First-principles data

formula & symmetry & case & method & a [Å] & cell parameter along the b axis [Å] & c-axis length [Å] & crystal density [g/cc] & average distance from each atom to its closest neighbor [Å] & distance from cesium to the closest atom in its first coordination shell [Å] \\
\hline
CsNaCd₈Bi₆ & #47 & +1.5% (001) biaxial strain & DFT-PBE & 4.982 & 9.928 & 10.93 & 7.094 & 3.150 & 4.022 \\